Relaxed structures from a DFT study of Sn on Ga's site near the interface of amorphous SiO2 on amorphous InGaZnO4 (model 2)

They can include metastable forms and reference structures, such as a clean host or a free molecule. Learned potentials proposed many of the starting structures, and made any amorphous part.

A periodic cell (Ga19In20O150Si35SnZn20, charge +1), relaxed in r2SCAN:
245
Lattice="11 0 0 0 11 0 0 0 26.7144" pbc="T T T"
In 0.006 9.033 0.034
In 8.428 5.804 0.078
O 3.543 9.039 0.144
Zn 9.051 1.168 0.239
O 7.023 1.466 0.169
O 7.267 3.963 0.533
Zn 10.772 3.52 0.565
O 6.723 6.911 0.727
Zn 5.915 0.176 0.949
O 6.809 9.486 0.893
O 9.758 10.546 0.992
Ga 2.567 10.497 1.088
Zn 2.68 7.545 1.213
O 9.741 7.806 1.256
Zn 2.406 2.511 1.691
O 3.97 6.219 1.658
O 4.25 0.053 1.772
O 9.609 2.436 1.825
O 1.459 9.153 1.799
O 1.08 4.058 1.963
O 1.647 0.824 2.149
O 9.111 5.328 2.081
In 8.503 9.227 2.245
Zn 10.731 6.577 2.315
Zn 10.596 0.687 2.438
In 7.909 3.447 2.564
In 5.734 6.65 2.562
O 3.544 3.28 2.977
O 1.502 6.811 2.957
In 2.85 5.203 3.128
O 6.643 1.997 3.35
O 7.482 7.648 3.424
Ga 4.59 10.266 3.437
O 6.777 5.07 3.627
Ga 1.668 8.583 3.612
O 8.96 10.798 3.552
In 0.019 3.542 3.66
O 3.575 8.746 3.677
Ga 8.507 5.995 3.808
O 6.385 10.194 3.76
Zn 4.865 2.382 4.005
Zn 1.941 0.813 4.233
O 0.184 1.615 4.25
Ga 7.389 0.668 4.425
O 9.175 4.084 4.396
O 4.468 6.241 4.377
O 10.071 6.799 4.368
O 3.878 0.618 4.476
O 0.949 10 4.599
O 1.556 4.572 5.014
Zn 10.099 0.107 5.15
Zn 6.917 8.69 5.083
Ga 5.762 5.159 5.324
Ga 3.768 7.701 5.41
O 1.842 7.781 5.531
O 4.607 3.63 5.584
O 8.641 1.353 5.659
In 0.34 6.249 5.912
Ga 2.79 3.536 6.048
O 5.038 9.012 5.961
O 6.744 6.777 6.078
O 8.274 9.609 6.147
O 6.168 0.982 6.231
O 2.361 1.741 6.286
In 9.051 3.25 6.41
O 7.076 4.26 6.408
Ga 1.122 9.489 6.429
In 4.305 0.067 6.494
O 10.996 10.962 6.914
O 9.631 5.314 7.022
O 4.13 6.6 6.956
Zn 6.152 2.72 7.244
Zn 7.83 0.401 7.305
Ga 7.826 5.85 7.283
O 2.697 9.866 7.293
Ga 0.877 1.476 7.428
O 10.882 3.021 7.498
Zn 5.648 7.762 7.454
O 10.855 8.379 7.462
Ga 9.001 8.867 7.617
O 2.834 3.993 7.834
O 1.308 6.128 7.912
O 8.029 2.264 8.148
Ga 3.137 5.78 8.21
O 8.303 7.376 8.408
O 4.441 0.622 8.588
Zn 0.042 4.622 8.55
Zn 3.311 2.406 8.852
O 8.299 10.108 8.856
O 5.405 3.064 8.994
O 7.113 5.309 8.984
O 5.421 8.693 9.044
O 1.632 1.325 9.11
Sn 0.633 7.638 9.2
In 3.606 9.739 9.179
O 2.573 7.848 9.657
O 4.135 5.753 9.78
O 10.489 6.141 9.774
Ga 8.519 2.575 9.878
Ga 5.637 4.646 9.889
Ga 8.611 5.965 9.905
O 9.936 1.428 10.15
Zn 9.631 10.558 10.207
In 5.279 1.373 10.428
In 6.961 8.896 10.375
Ga 0.653 1.948 10.522
O 0.048 9.137 10.469
O 9.044 4.209 10.581
O 3.648 2.634 10.818
O 0.969 3.759 10.843
O 7.263 1.988 11.145
O 3.349 10.562 11.055
Ga 3.711 7.062 11.157
O 8.034 7.129 11.213
O 5.933 10.581 11.339
Ga 2.677 3.89 11.645
O 5.957 4.753 11.699
O 8.538 9.751 11.684
O 5.352 7.841 11.836
In 1.504 10.043 11.801
Zn 10.473 4.651 11.905
O 0.839 1.041 12.111
O 2.977 5.659 12.219
In 9.614 8.087 12.434
O 2.753 8.245 12.355
In 7.398 0.327 12.638
Zn 7.002 3.385 12.597
O 10.813 6.421 12.567
In 6.729 6.38 12.785
In 4.364 9.669 12.757
Zn 1.459 7.042 13.213
O 2.574 3.404 13.42
O 0.317 9.049 13.411
O 6.124 1.968 13.561
O 10.346 3.518 13.649
O 8.049 4.724 13.588
O 2.434 10.502 13.836
O 8.934 0.717 13.876
In 0.922 2.106 13.884
O 8.166 7.525 13.914
O 5.657 10.568 14.139
In 3.455 5.066 14.261
O 5.261 6.237 14.385
Si 9.165 4.111 14.623
Si 1.147 9.889 14.571
Si 5.578 1.072 14.8
O 0.144 0.097 15.032
O 2.148 6.514 15.081
Si 9.498 10.99 15.171
O 4.094 1.509 15.264
O 8.977 9.476 15.318
Si 8.142 8.11 15.428
O 8.355 3.018 15.499
O 4.009 8.24 15.607
O 1.602 2.505 15.731
Si 5.281 7.239 15.698
O 9.823 5.098 15.751
O 6.564 8.184 15.8
O 1.444 8.945 15.836
O 6.562 1.199 16.089
Si 2.514 7.766 16.079
Si 3.121 2.429 16.154
O 3.871 3.986 16.153
O 9.135 0.738 16.544
Si 7.974 1.856 16.547
O 8.807 7.27 16.612
O 5.096 6.214 16.936
Si 9.38 5.855 17.123
Si 4.649 4.744 17.433
O 3.139 1.974 17.685
O 2.57 7.487 17.65
O 5.916 3.891 17.87
O 8.237 5.05 17.927
O 7.962 2.409 18.057
O 10.56 6.17 18.178
O 0.731 0.788 18.41
Si 7.391 3.829 18.549
O 3.63 4.843 18.653
Si 1.993 1.78 18.803
Si 2.577 7.917 19.217
O 1.372 3.196 19.267
O 9.854 9.777 19.258
O 2.994 9.456 19.462
Si 10.844 0.051 19.568
Si 10.853 6.555 19.736
O 1.123 7.545 19.786
O 2.874 1.088 19.974
O 3.64 7.041 20.039
O 7.369 3.874 20.153
Si 3.791 5.448 20.161
O 9.922 1.139 20.362
O 9.677 7.429 20.445
O 0.123 5.159 20.531
Si 2.551 10.607 20.529
Si 9.278 8.993 20.607
O 0.954 10.5 20.626
Si 1.248 3.994 20.672
O 5.253 5.232 20.734
O 2.652 4.727 21.039
O 7.686 9.055 20.963
Si 6.487 4.45 21.387
Si 9.385 0.593 21.801
O 0.977 2.862 21.793
O 9.812 9.98 21.839
O 7.763 0.546 21.897
O 3.185 10.497 21.982
Si 7.23 10.019 22.218
O 5.872 3.237 22.255
O 7.332 5.48 22.266
O 5.64 9.878 22.312
O 10.033 1.511 22.957
Si 4.395 10.611 23.022
Si 0.458 2.258 23.188
O 4.881 1.098 23.411
O 9.626 4.99 23.391
O 8.824 7.408 23.362
Si 8.267 5.884 23.517
Si 5.319 2.627 23.622
O 7.833 9.735 23.707
O 1.389 1.21 24.026
O 3.968 3.37 24.188
O 0.473 3.474 24.239
O 0.956 6.004 24.265
Si 8.875 8.677 24.367
O 3.878 9.907 24.372
Si 10.787 4.898 24.483
O 6.476 2.822 24.756
O 3.234 7.334 24.809
O 10.312 9.192 24.82
O 7.571 5.639 24.926
Si 2.065 6.365 25.386
O 5.596 8.329 25.437
Si 4.012 8.652 25.364
Si 1.225 1.254 25.65
Si 3.48 3.522 25.717
O 8.176 8.191 25.782
O 2.751 4.948 25.921
O 10.25 4.923 26.038
O 10.809 1.823 26.204
O 2.408 2.343 26.25
O 1.544 10.792 26.258
Si 6.392 2.92 26.374
Si 6.751 8.257 26.532
O 1.307 7.143 26.588
O 4.781 3.182 26.675

A periodic cell (Ga19In20O150Si35SnZn20, charge +1), relaxed in r2SCAN:
245
Lattice="11 0 0 0 11 0 0 0 26.7144" pbc="T T T"
In 0.013 9.036 0.044
In 8.422 5.79 0.072
O 3.546 9.05 0.147
Zn 9.045 1.169 0.228
O 7.013 1.453 0.16
O 7.271 3.953 0.522
Zn 10.753 3.523 0.598
O 6.721 6.9 0.727
Zn 5.903 0.161 0.928
O 6.807 9.476 0.896
O 9.762 10.55 0.981
Ga 2.566 10.518 1.09
Zn 2.676 7.566 1.218
O 9.759 7.814 1.282
Zn 2.377 2.551 1.702
O 3.96 6.241 1.672
O 4.25 0.055 1.773
O 9.575 2.427 1.803
O 1.468 9.173 1.807
O 1.044 4.087 2.006
O 1.643 0.849 2.147
O 9.091 5.345 2.094
In 8.51 9.229 2.238
Zn 10.587 0.724 2.425
Zn 10.718 6.572 2.355
In 7.912 3.463 2.565
In 5.733 6.658 2.565
O 3.516 3.321 2.99
O 1.489 6.843 2.982
In 2.837 5.246 3.158
O 6.627 2.019 3.34
O 7.475 7.662 3.431
Ga 4.577 10.282 3.444
O 8.959 10.816 3.524
O 6.764 5.082 3.643
Ga 1.658 8.603 3.625
O 3.556 8.771 3.72
In 0.056 3.593 3.759
Ga 8.491 6.011 3.828
O 6.369 10.202 3.78
Zn 4.85 2.417 3.995
Zn 1.93 0.83 4.23
O 0.175 1.63 4.251
Ga 7.398 0.677 4.368
O 9.162 4.087 4.402
O 4.454 6.27 4.379
O 10.057 6.775 4.435
O 3.869 0.654 4.455
O 0.94 9.998 4.622
Zn 10.096 0.099 5.144
O 1.53 4.646 5.079
Zn 6.897 8.697 5.102
Ga 5.728 5.187 5.336
Ga 3.763 7.712 5.443
O 8.621 1.353 5.629
O 4.597 3.649 5.594
O 1.846 7.773 5.619
O 5.023 9.029 6.005
Ga 2.78 3.609 6.087
In 0.265 6.337 6.086
O 6.712 6.785 6.085
O 8.316 9.601 6.095
O 6.152 1.02 6.244
O 2.379 1.798 6.284
In 9.018 3.254 6.385
O 7.057 4.279 6.415
In 4.284 0.148 6.479
Ga 1.131 9.492 6.464
O 10.981 10.961 6.925
O 4.119 6.546 6.959
O 9.582 5.325 7.12
Zn 7.821 0.419 7.243
Zn 6.11 2.755 7.225
Ga 7.77 5.846 7.299
O 2.687 10.031 7.269
Ga 0.898 1.472 7.409
O 10.853 2.985 7.412
Zn 5.604 7.758 7.484
O 10.903 8.313 7.458
Ga 9.098 8.881 7.548
O 2.796 4.109 7.848
O 8.016 2.299 8.139
Ga 3.016 5.93 8.272
O 1.068 6.048 8.297
O 8.236 7.455 8.35
O 4.479 0.679 8.62
Zn 10.912 4.491 8.612
O 8.4 10.19 8.75
Zn 3.318 2.538 8.878
O 5.38 3.163 8.974
O 7.105 5.358 9.044
O 1.661 1.466 9.096
O 2.768 7.825 9.149
O 5.487 8.732 9.069
In 3.655 9.783 9.127
Sn 0.766 7.817 9.418
Ga 8.595 2.745 9.8
Ga 5.6 4.727 9.914
O 4.016 5.705 9.863
Ga 8.579 6.238 9.862
O 0.458 9.746 9.95
Zn 9.787 10.701 10.022
O 9.431 4.455 10.124
O 9.962 1.598 10.246
In 7.137 9.089 10.188
O 10.161 7.158 10.341
In 5.389 1.485 10.369
Ga 0.73 1.984 10.566
O 3.691 2.622 10.866
O 1.03 3.795 10.938
O 7.353 2.208 11.112
Ga 3.502 7.046 11.106
O 3.387 10.371 11.086
O 7.694 7.226 11.195
O 6.07 10.685 11.297
O 1.808 7.826 11.473
O 8.723 9.806 11.527
Ga 2.75 3.894 11.717
O 5.87 4.788 11.741
In 1.466 10.032 11.755
Zn 10.485 4.643 11.893
O 0.962 1.059 12.142
O 4.894 7.852 12.067
O 2.952 5.667 12.347
In 9.512 7.958 12.35
In 7.61 0.442 12.491
Zn 6.909 3.461 12.691
In 4.5 9.806 12.738
In 6.526 6.486 12.798
O 10.512 6.224 12.923
Zn 1.27 6.847 13.13
O 0.225 8.959 13.35
O 6.203 1.899 13.52
O 2.615 3.372 13.482
O 8.029 4.809 13.542
O 10.289 3.485 13.604
O 2.49 10.089 13.726
O 9.066 0.751 13.81
In 0.887 2.147 13.897
O 7.985 7.688 13.856
O 5.736 10.525 14.191
In 3.448 5.06 14.336
O 5.267 6.2 14.502
Si 1.116 9.722 14.501
Si 9.142 4.168 14.569
Si 5.671 1.037 14.801
O 0.224 0.021 14.946
O 2.104 6.514 15.028
Si 9.569 0.009 15.125
O 4.175 1.484 15.249
O 8.905 9.562 15.34
O 8.279 3.076 15.409
Si 8.089 8.176 15.403
O 1.635 2.406 15.738
O 3.975 8.194 15.692
O 9.838 5.056 15.753
Si 5.265 7.221 15.803
O 1.372 8.876 15.838
O 6.545 8.169 15.919
O 6.657 1.18 16.085
Si 3.16 2.363 16.147
Si 2.461 7.716 16.087
O 3.868 3.943 16.183
O 9.279 0.867 16.452
Si 8.049 1.912 16.497
O 8.871 7.286 16.476
O 5.065 6.184 17.029
Si 9.371 5.88 17.077
Si 4.647 4.688 17.47
O 3.166 1.895 17.676
O 2.479 7.402 17.654
O 5.929 3.832 17.856
O 8.178 5.132 17.876
O 8.066 2.48 18.004
O 10.525 6.184 18.164
O 0.743 0.739 18.414
Si 7.414 3.861 18.516
O 3.636 4.746 18.695
Si 2.015 1.725 18.796
Si 2.543 7.86 19.214
O 1.399 3.145 19.258
O 9.855 9.742 19.268
O 2.966 9.401 19.444
Si 10.85 0.014 19.576
Si 10.825 6.519 19.733
O 1.104 7.493 19.823
O 2.89 1.03 19.971
O 3.631 6.993 20.011
O 7.381 3.901 20.122
Si 3.779 5.405 20.18
O 9.928 1.106 20.363
O 0.092 5.098 20.485
O 9.658 7.393 20.456
Si 2.552 10.552 20.525
Si 9.275 8.962 20.62
O 0.955 10.463 20.638
Si 1.236 3.953 20.654
O 5.239 5.212 20.765
O 7.684 9.033 20.976
O 2.62 4.71 21.052
Si 6.503 4.444 21.378
Si 9.391 0.568 21.806
O 0.964 2.825 21.778
O 9.813 9.953 21.848
O 7.768 0.526 21.898
O 3.192 10.433 21.975
O 5.91 3.219 22.246
Si 7.235 10.002 22.23
O 7.348 5.477 22.252
O 5.646 9.863 22.327
O 10.034 1.489 22.963
Si 4.394 10.599 23.017
Si 0.456 2.244 23.186
O 4.861 1.101 23.371
O 9.631 4.987 23.393
O 8.827 7.404 23.364
Si 8.271 5.879 23.514
Si 5.325 2.619 23.607
O 7.838 9.727 23.721
O 1.393 1.207 24.03
O 3.98 3.373 24.178
O 0.477 3.471 24.224
O 0.956 6.002 24.275
Si 8.882 8.667 24.378
O 3.888 9.922 24.384
Si 10.791 4.892 24.488
O 6.477 2.801 24.748
O 3.229 7.348 24.808
O 10.319 9.18 24.829
O 7.566 5.63 24.917
Si 2.068 6.372 25.39
O 5.597 8.325 25.439
Si 4.013 8.659 25.369
Si 1.227 1.266 25.654
Si 3.488 3.527 25.709
O 8.181 8.174 25.791
O 2.766 4.956 25.915
O 10.25 4.913 26.041
O 10.813 1.836 26.207
O 2.409 2.358 26.25
O 1.548 10.803 26.261
Si 6.393 2.91 26.366
Si 6.751 8.247 26.534
O 1.311 7.146 26.595
O 4.786 3.185 26.668

A periodic cell (Ga19In20O150Si35SnZn20, net moment 1 μB), relaxed in r2SCAN:
245
Lattice="11 0 0 0 11 0 0 0 26.7144" pbc="T T T"
In 10.989 9.015 0.044
O 6.997 1.45 0.143
In 8.419 5.797 0.099
O 3.522 9.023 0.139
Zn 9.03 1.143 0.227
O 7.25 3.953 0.53
Zn 10.736 3.499 0.591
O 6.711 6.909 0.734
O 6.794 9.484 0.896
Zn 5.909 0.183 0.989
O 9.742 10.523 0.983
Ga 2.548 10.493 1.083
Zn 2.66 7.531 1.218
O 9.717 7.776 1.257
Zn 2.367 2.521 1.703
O 3.954 6.21 1.671
O 4.229 0.031 1.773
O 9.554 2.397 1.785
O 1.437 9.149 1.787
O 1.037 4.048 1.984
O 1.625 0.823 2.13
O 9.084 5.306 2.091
Zn 10.698 6.553 2.348
In 8.484 9.208 2.255
Zn 10.568 0.696 2.431
In 7.892 3.42 2.57
In 5.712 6.644 2.576
O 1.484 6.808 2.936
O 3.534 3.288 2.961
In 2.836 5.209 3.162
O 6.613 1.964 3.331
O 7.46 7.624 3.441
Ga 4.563 10.239 3.441
O 8.944 10.79 3.539
O 6.746 5.048 3.631
Ga 1.639 8.569 3.607
In 0.041 3.579 3.744
O 3.543 8.723 3.677
O 6.362 10.167 3.745
Ga 8.48 5.968 3.824
Zn 4.837 2.369 4
Zn 1.926 0.814 4.221
O 0.167 1.616 4.229
Ga 7.362 0.64 4.421
O 9.143 4.061 4.398
O 4.435 6.229 4.408
O 10.05 6.75 4.396
O 3.86 0.605 4.463
O 0.937 10 4.58
O 1.545 4.602 5.05
Zn 10.09 0.107 5.139
Zn 6.86 8.659 5.095
Ga 5.738 5.128 5.322
Ga 3.722 7.688 5.437
O 1.799 7.763 5.542
O 8.62 1.329 5.645
O 4.586 3.612 5.584
In 0.266 6.268 6.029
O 5.004 8.999 5.959
Ga 2.775 3.557 6.081
O 6.661 6.73 6.123
O 8.241 9.581 6.107
O 6.154 0.963 6.219
O 2.371 1.746 6.276
In 9.031 3.228 6.4
O 7.05 4.225 6.411
Ga 1.112 9.484 6.409
In 4.274 0.076 6.493
O 10.99 10.949 6.907
O 3.996 6.647 7.027
O 9.58 5.295 7.122
Zn 7.819 0.39 7.288
Zn 6.13 2.688 7.254
Ga 7.751 5.791 7.32
O 2.674 9.874 7.299
Ga 0.892 1.458 7.415
O 10.89 2.994 7.399
O 10.834 8.32 7.379
Zn 5.57 7.749 7.483
Ga 8.997 8.85 7.563
O 2.814 4.041 7.851
O 8.033 2.268 8.133
O 1.123 6.06 8.185
Ga 3.036 5.828 8.318
O 8.246 7.38 8.371
O 4.443 0.644 8.582
Zn 10.942 4.485 8.637
O 8.362 10.127 8.8
Zn 3.341 2.462 8.864
O 5.408 3.07 9.005
O 1.651 1.419 9.1
O 7.155 5.264 9.068
O 5.452 8.739 9.05
Sn 0.684 7.837 9.211
In 3.615 9.765 9.19
O 2.666 7.818 9.596
Ga 8.575 2.708 9.815
O 4.126 5.725 9.832
Ga 5.637 4.639 9.934
Ga 8.653 6.157 9.856
O 0.454 9.645 10.1
Zn 9.762 10.633 10.068
O 9.953 1.544 10.186
O 9.468 4.394 10.155
O 10.3 7.024 10.314
In 7.036 8.962 10.329
In 5.287 1.371 10.447
Ga 0.69 2.021 10.525
O 3.679 2.659 10.843
O 1.037 3.84 10.846
O 7.345 2.166 11.123
O 3.502 10.632 11.085
Ga 3.71 7.093 11.162
O 7.877 7.136 11.222
O 6.092 10.635 11.333
O 8.721 9.753 11.57
Ga 2.741 3.94 11.664
O 5.897 4.758 11.763
In 1.588 10.172 11.79
Zn 10.583 4.707 11.923
O 5.304 7.878 11.884
O 0.903 1.141 12.117
O 2.977 5.712 12.259
In 9.634 7.974 12.337
O 2.705 8.297 12.302
In 7.612 0.413 12.489
Zn 6.926 3.41 12.681
In 6.676 6.424 12.806
In 4.412 9.669 12.774
O 10.778 6.327 12.888
Zn 1.465 7.082 13.205
O 0.307 9.092 13.337
O 2.606 3.437 13.438
O 6.184 1.866 13.512
O 8.069 4.763 13.549
O 10.337 3.503 13.624
O 2.445 10.523 13.838
O 8.997 0.76 13.873
In 0.949 2.145 13.904
O 8.143 7.598 13.884
O 5.629 10.5 14.21
In 3.462 5.1 14.284
O 5.275 6.252 14.443
Si 1.14 9.885 14.523
Si 9.171 4.133 14.592
Si 5.617 1.017 14.782
O 0.171 0.098 15.037
O 2.169 6.529 15.105
Si 9.529 0.018 15.173
O 4.155 1.55 15.247
Si 8.158 8.143 15.407
O 8.957 9.532 15.355
O 8.304 3.06 15.451
Si 5.295 7.263 15.746
O 4.024 8.264 15.654
O 1.641 2.51 15.75
O 9.843 5.061 15.762
O 1.436 8.942 15.794
O 6.596 8.177 15.858
O 6.599 1.185 16.076
Si 2.518 7.787 16.084
Si 3.167 2.434 16.15
O 3.888 4.003 16.172
O 9.19 0.819 16.525
Si 7.988 1.893 16.517
O 8.878 7.284 16.551
O 5.09 6.243 16.989
Si 9.398 5.867 17.1
Si 4.648 4.762 17.451
O 3.175 1.962 17.682
O 2.542 7.517 17.662
O 5.916 3.911 17.889
O 8.227 5.105 17.917
O 7.983 2.459 18.027
O 10.568 6.172 18.174
O 0.752 0.786 18.408
Si 7.402 3.866 18.538
O 3.621 4.843 18.667
Si 2.019 1.779 18.791
Si 2.57 7.923 19.228
O 1.392 3.194 19.259
O 9.873 9.773 19.252
O 2.989 9.46 19.48
Si 10.854 0.057 19.561
Si 10.852 6.549 19.733
O 1.123 7.538 19.811
O 2.89 1.092 19.975
O 3.64 7.045 20.043
O 7.382 3.9 20.146
Si 3.786 5.452 20.17
O 9.915 1.139 20.343
O 9.674 7.426 20.439
O 0.118 5.147 20.521
Si 2.554 10.619 20.54
Si 9.283 8.992 20.597
O 0.956 10.523 20.637
Si 1.25 3.988 20.665
O 5.248 5.234 20.741
O 7.689 9.057 20.948
O 2.644 4.733 21.048
Si 6.489 4.451 21.384
Si 9.381 0.594 21.785
O 0.976 2.851 21.78
O 9.812 9.983 21.828
O 7.759 0.544 21.878
O 3.186 10.505 21.992
O 5.875 3.228 22.24
Si 7.231 10.017 22.207
O 7.319 5.479 22.278
O 5.64 9.874 22.301
O 10.025 1.515 22.939
Si 4.402 10.609 23.026
Si 0.453 2.255 23.179
O 4.895 1.094 23.407
O 9.612 4.989 23.397
O 8.807 7.41 23.359
Si 8.256 5.886 23.529
Si 5.32 2.628 23.614
O 7.835 9.74 23.695
O 1.379 1.205 24.015
O 3.962 3.363 24.172
O 0.466 3.473 24.223
O 0.94 5.998 24.261
Si 8.864 8.676 24.371
O 3.886 9.904 24.373
Si 10.774 4.891 24.491
O 6.476 2.836 24.744
O 3.218 7.336 24.788
O 10.306 9.178 24.82
O 7.565 5.647 24.939
Si 2.055 6.364 25.376
O 5.583 8.312 25.439
Si 4.001 8.643 25.365
Si 1.213 1.25 25.643
Si 3.469 3.515 25.704
O 8.158 8.202 25.78
O 2.751 4.948 25.9
O 10.238 4.905 26.041
O 10.794 1.814 26.186
O 2.392 2.345 26.232
O 1.541 10.788 26.242
Si 6.381 2.913 26.366
Si 6.736 8.254 26.539
O 1.298 7.137 26.577
O 4.769 3.174 26.657

A periodic cell (Ga19In20O150Si35SnZn20, net moment 1 μB), relaxed in r2SCAN:
245
Lattice="11 0 0 0 11 0 0 0 26.7144" pbc="T T T"
In 0.004 9.029 0.034
In 8.435 5.816 0.092
O 3.535 9.037 0.138
Zn 9.046 1.159 0.238
O 7.017 1.464 0.151
O 7.263 3.967 0.524
Zn 10.756 3.512 0.576
O 6.719 6.921 0.717
O 6.81 9.498 0.888
Zn 5.925 0.195 0.989
O 9.758 10.535 0.986
Ga 2.561 10.498 1.089
Zn 2.674 7.543 1.217
O 9.729 7.786 1.232
O 3.969 6.216 1.644
Zn 2.39 2.507 1.707
O 4.243 0.051 1.77
O 9.583 2.417 1.799
O 1.448 9.153 1.79
O 1.065 4.045 1.966
O 1.637 0.82 2.144
O 9.105 5.318 2.077
In 8.502 9.218 2.245
Zn 10.72 6.573 2.322
Zn 10.582 0.689 2.445
In 7.903 3.438 2.565
In 5.728 6.65 2.558
O 3.573 3.293 2.933
O 1.503 6.811 2.934
In 2.854 5.204 3.129
O 6.631 1.977 3.327
O 7.479 7.642 3.414
Ga 4.582 10.261 3.438
O 8.953 10.794 3.544
O 6.766 5.062 3.619
Ga 1.663 8.58 3.611
In 0.03 3.557 3.696
O 3.57 8.739 3.656
O 6.38 10.188 3.746
Ga 8.496 5.983 3.81
Zn 4.856 2.378 3.997
O 0.168 1.611 4.236
Zn 1.926 0.807 4.25
O 10.067 6.792 4.346
Ga 7.376 0.662 4.429
O 9.158 4.075 4.386
O 4.463 6.239 4.368
O 3.871 0.617 4.471
O 0.937 9.997 4.593
O 1.563 4.575 5.004
Zn 6.913 8.683 5.079
Zn 10.085 0.095 5.153
Ga 5.752 5.155 5.324
Ga 3.765 7.695 5.408
O 1.845 7.78 5.511
O 4.596 3.624 5.569
O 8.635 1.352 5.653
In 0.326 6.268 5.917
O 5.035 9.007 5.946
Ga 2.784 3.534 6.052
O 6.742 6.77 6.065
O 8.27 9.607 6.136
O 6.166 0.977 6.22
O 2.342 1.738 6.269
In 9.038 3.249 6.41
O 7.06 4.253 6.408
Ga 1.112 9.48 6.429
In 4.301 0.061 6.492
O 4.135 6.59 6.95
O 10.988 10.954 6.915
O 9.615 5.31 7.007
Zn 7.83 0.399 7.307
Zn 6.148 2.711 7.251
Ga 7.816 5.848 7.285
O 2.692 9.861 7.281
Ga 0.87 1.469 7.428
Zn 5.647 7.763 7.45
O 10.842 8.349 7.429
O 10.88 3.018 7.476
Ga 8.995 8.859 7.609
O 2.839 3.989 7.835
O 1.311 6.122 7.901
O 8.028 2.263 8.151
Ga 3.139 5.782 8.214
O 8.278 7.378 8.407
Zn 0.048 4.618 8.519
O 4.429 0.62 8.582
O 8.305 10.11 8.846
Zn 3.31 2.406 8.858
O 5.406 3.053 9.002
O 7.119 5.287 8.986
O 5.42 8.704 9.033
O 1.626 1.33 9.11
Sn 0.625 7.629 9.205
In 3.592 9.732 9.178
O 2.585 7.832 9.661
O 4.143 5.743 9.78
O 10.478 6.102 9.758
Ga 8.514 2.572 9.885
Ga 5.638 4.635 9.897
Ga 8.607 5.945 9.914
O 9.934 1.429 10.151
Zn 9.634 10.553 10.204
In 5.267 1.356 10.431
In 6.965 8.893 10.364
Ga 0.651 1.945 10.529
O 0.021 9.114 10.514
O 9.001 4.197 10.641
O 3.644 2.633 10.825
O 0.966 3.752 10.867
O 7.257 1.975 11.15
Ga 3.713 7.066 11.15
O 3.349 10.573 11.057
O 8.04 7.126 11.213
O 5.932 10.572 11.348
Ga 2.678 3.892 11.65
O 5.956 4.752 11.711
O 8.533 9.757 11.685
O 5.356 7.835 11.837
In 1.503 10.045 11.805
Zn 10.472 4.651 11.906
O 0.833 1.042 12.123
O 2.978 5.665 12.22
In 9.632 8.094 12.408
O 2.76 8.253 12.365
In 7.403 0.326 12.638
Zn 7.021 3.388 12.584
O 10.813 6.414 12.579
In 4.374 9.674 12.747
In 6.739 6.386 12.784
Zn 1.46 7.051 13.207
O 2.588 3.41 13.432
O 0.326 9.039 13.442
O 6.149 1.979 13.581
O 8.045 4.728 13.614
O 10.344 3.51 13.666
O 2.437 10.516 13.848
O 8.926 0.713 13.901
In 0.933 2.113 13.887
O 8.181 7.538 13.914
O 5.661 10.573 14.148
In 3.469 5.084 14.25
O 5.274 6.248 14.397
Si 9.166 4.107 14.635
Si 1.155 9.894 14.583
Si 5.592 1.076 14.806
O 0.149 0.099 15.05
O 2.159 6.525 15.09
Si 9.505 10.989 15.188
O 4.108 1.518 15.271
Si 8.155 8.111 15.428
O 8.991 9.476 15.357
O 8.354 3.026 15.525
O 4.024 8.248 15.636
O 1.611 2.509 15.741
Si 5.296 7.247 15.708
O 9.837 5.087 15.767
O 6.579 8.19 15.812
O 1.464 8.963 15.86
O 6.566 1.194 16.108
Si 2.525 7.774 16.086
Si 3.133 2.441 16.152
O 3.882 3.997 16.158
O 9.146 0.743 16.563
Si 7.978 1.853 16.56
O 8.81 7.259 16.615
O 5.115 6.222 16.951
Si 9.39 5.851 17.127
Si 4.66 4.751 17.434
O 3.152 1.985 17.686
O 2.57 7.48 17.66
O 5.924 3.897 17.88
O 8.256 5.046 17.949
O 7.963 2.404 18.074
O 10.57 6.176 18.183
O 0.74 0.793 18.405
Si 7.399 3.827 18.558
O 3.64 4.849 18.656
Si 2.002 1.787 18.795
Si 2.581 7.919 19.219
O 1.377 3.201 19.264
O 9.861 9.779 19.253
O 2.997 9.459 19.46
Si 10.849 0.056 19.559
Si 10.859 6.558 19.74
O 1.128 7.549 19.799
O 2.878 1.093 19.971
O 3.644 7.046 20.048
O 7.373 3.874 20.163
Si 3.798 5.452 20.162
O 9.925 1.143 20.35
O 9.682 7.433 20.447
O 0.129 5.162 20.535
Si 2.555 10.613 20.525
Si 9.283 8.997 20.602
O 0.957 10.505 20.62
Si 1.255 3.995 20.67
O 5.259 5.242 20.737
O 2.658 4.728 21.038
O 7.69 9.061 20.954
Si 6.489 4.452 21.393
Si 9.387 0.599 21.79
O 0.983 2.858 21.786
O 9.816 9.988 21.831
O 7.763 0.552 21.879
O 3.189 10.501 21.976
O 5.863 3.237 22.249
Si 7.232 10.026 22.21
O 7.33 5.479 22.276
O 5.642 9.883 22.305
O 10.031 1.52 22.945
Si 4.397 10.612 23.02
Si 0.459 2.26 23.183
O 4.884 1.098 23.407
O 9.63 5.003 23.389
O 8.815 7.42 23.352
Si 8.27 5.893 23.523
Si 5.316 2.63 23.621
O 7.84 9.75 23.696
O 1.387 1.209 24.018
O 3.962 3.369 24.181
O 0.474 3.479 24.227
O 0.96 6.004 24.258
Si 8.875 8.687 24.363
O 3.873 9.905 24.362
Si 10.789 4.902 24.485
O 6.477 2.832 24.746
O 3.239 7.334 24.798
O 10.316 9.191 24.811
O 7.582 5.651 24.933
Si 2.069 6.368 25.381
O 5.596 8.34 25.429
Si 4.01 8.653 25.363
Si 1.222 1.254 25.646
Si 3.476 3.52 25.714
O 8.169 8.21 25.772
O 2.753 4.949 25.91
O 10.252 4.919 26.035
O 10.804 1.822 26.187
O 2.403 2.344 26.238
O 1.546 10.793 26.249
Si 6.393 2.922 26.368
Si 6.748 8.27 26.529
O 1.31 7.147 26.575
O 4.781 3.181 26.662
